Bi2 Li9 Sb1 (001) (Immm, orthorhombic), d_slab = 21.0 Å; PET-MAD-S 1.6 (machine-learned potential); surface energy 0.60 J/m²
beta-trisilicon tetranitride (0001), d_slab = 5.8 Å; HSE06@PBE; computed band gap 3.74 eV [experiment: bulk Si3N4 (amorphous): band gap 5.0 eV (298 K)]